Calculations on an In atom (bonded to 6 O; 3.32 Å from the defect) at an O vacancy (charge 0; the missing O was bonded to 1 In, 1 Ga and 2 Zn; nearest metals In at 1.7 Å, Zn at 1.9 Å, Zn at 2.1 Å, Ga at 2.6 Å and In at 3.3 Å) in am-InGaZnO4 with DFT (r2SCAN) (remark: such values missed their lab check, which had only other elements; a learned potential made the glass) yield a ¹¹⁵In NQCC (C_Q) of 128 MHz and an EFG tensor asymmetry of 0.76. Calculations on an In atom (with a share of the trapped electrons; neighbours O at 2.21, 2.22, 2.22 and 2.29 Å; nearest metal Zn at 3.04 Å; 1.96 Å from the defect) at an O vacancy (charge 0; the missing O was bonded to 3 In; nearest metals In at 2.0 Å, In at 2.1 Å, In at 2.3 Å, In at 2.9 Å and Zn at 3.2 Å) in amorphous In-Ga-Zn oxide (In:Ga:Zn = 10:1:1) with DFT (r2SCAN) (remark: such values missed their lab check, which had only other elements; a learned potential made the glass; it may ionize in a larger cell) yield a ¹¹⁵In NQCC (C_Q) of 165 MHz and an EFG tensor asymmetry of 0.72. Calculations on an In atom (bonded to 6 O; 3.25 Å from the defect) at an O vacancy holding two H (charge +2; as one H on metal and a hydroxyl; the missing O was bonded to 3 In; nearest metals In at 1.8 Å, In at 2.2 Å, In at 2.3 Å, In at 3.7 Å and In at 3.7 Å) in amorphous In-Ga-O with In:Ga = 3:1 with DFT (r2SCAN) (remark: such values missed their lab check, which had only other elements; a learned potential made the glass) yield a ¹¹⁵In NQCC (C_Q) of 143 MHz and an EFG tensor asymmetry of 0.87. Calculations on an In atom (bonded to 7 O; 3.96 Å from the defect) at an O vacancy (charge 0; the missing O was bonded to 1 In and 2 Ga; nearest metals Ga at 1.4 Å, Ga at 1.6 Å, In at 2.6 Å, In at 3.8 Å and In at 3.9 Å) in amorphous In-Ga-O with In:Ga = 1:1 with LAK on r²SCAN geometries (remark: such values missed their lab check, which had only other elements; a learned potential made the glass) yield a ¹¹⁵In NQCC (C_Q) of 238 MHz.